DFT results

* Ge2 Hf1 O6 Zr1 (P4/mmm): DFT (PBEsol) (remark: doubtful) directional harmonic mean hole mass ⟨1/m_h*⟩⁻¹ 1.628 m0
* Ca1 I2 O2 Zr1 (P4mm), under an applied pressure of 0.5 GPa: DFT-LDA (remark: doubtful) directional harmonic mean hole mass ⟨1/m_h*⟩⁻¹ 0.659 m0
* scandium indium nitride (Sc₄InN₅) (I4/mmm), biaxially strained by +0.75% in the (001) plane: DFT (PBE) (remark: doubtful: the gap is so narrow that the bands may be inverted) directional harmonic mean hole mass ⟨1/m_h*⟩⁻¹ 0.374 m0
* Ge1 O8 Si2 Ti1 (P3m1), under an applied pressure of 5 GPa: r2SCAN meta-GGA directional harmonic mean hole mass ⟨1/m_h*⟩⁻¹ 1.845 m0